Simulation summary

Bi2ZnO6 (space group P42/mnm), (201) surface; r²SCAN; WF 5.65 eV
Mo3Mn (space group P4/mmm), (110) surface; r²SCAN; WF 4.59 eV
MoN (molybdenum mononitride) (space group Pm-3m, no. 221), (310) facet; r²SCAN; WF 4.04 eV; vs expt.: MoN (phase not stated): work function = 5.33 eV (capacitor top electrode material)
MoN2Zr (10-13) (space group P6_3/mmc, no. 194); r²SCAN; WF 3.23 eV
B2 CoTi (111); r²SCAN; WF 3.62 eV
CaMgAg2Bi2 (space group P21/m), (100) surface; r²SCAN+rVV10; WF 3.43 eV
Ba2Cu3O7Sr (011) (space group Pmmm, no. 47); r²SCAN; WF 4.55 eV
Bi6O12Ru (10-1) (space group P-1, no. 2); r²SCAN; WF 4.54 eV
CoV (110) (space group Pm-3m, no. 221); r²SCAN+rVV10; WF 4.49 eV
C4GaV8 (201) (space group C2/m, no. 12); r²SCAN; WF 4.06 eV
Mn2Cu (space group Fmmm), (010) surface; r²SCAN; WF 3.89 eV
Fe2GaZn (111) (space group P4/mmm, no. 123); r²SCAN; WF 4.75 eV